Computed values

compound & space group & theory & elastic constant C11 [GPa] & elastic constant C12 [GPa] & elastic constant C13 [GPa] & elastic constant C33 [GPa] & elastic constant C44 [GPa] \\
\hline
Zr6IrP2 & P-62m & r²SCAN & 221 & 93.3 & 109 & 199 & 83.1 \\